Calculated properties

DFT-r2SCAN gives a (110) film of ZrTiO4 (about 7 Å thick ({100} on the underlying tetragonal axes), with Se for the outermost O) an E_vac − E_VBM of 5.63 eV.
DFT-r2SCAN predicts that the neutral Va_{Si} defect (8-fold site) in BaPd6Si4 (P-6m2) (33-atom cell) has an average displacement of first-nearest-neighbor atoms away from the defect site of 0.070 Å and a largest displacement magnitude among host-lattice atoms of 0.240 Å.
DFT (LDA) gives the (0001) surface of Pd3In (P63/mmc) (11.3 Å film) (remark: doubtful) a workfunction of 5.13 eV.
DFT-PBEsol gives PbSn2HgTe4 (P2/m) a D(E) averaged from about 0.4 eV below to about 0.4 eV above EF of 0.358 states/eV per atom.